Crystal  Symmetry  Case  Theory  Result
Ta2HfC3  No. 71  -  r2SCAN  DFT-r2SCAN adsorption energy of atomic hydrogen 0.186 eV
AlTa3C2  No. 194  F interstitial defect (F_i)  r2SCAN  single-atom fluorine binding energy in the host 2.13 eV; partial atomic volume of a single added F atom 5.6 Å^3; ΔM_tot of the cell on adding one F atom 0.00 Bohr magnetons
SiTe  No. 69  -  r2SCAN+D4  magnetic moment 0.00 μB per atom
NbRh  Pmma  -  r2SCAN  magnetic moment 0.00 μB per atom